Calculated properties

Task: estimate the RPBE on r²SCAN geometries result for Cr at the Nb position in trigonal Nb2N (diniobium nitride) (space group P-31m).
Answer: magnetic moment on the Cr atom 1.90 Bohr magnetons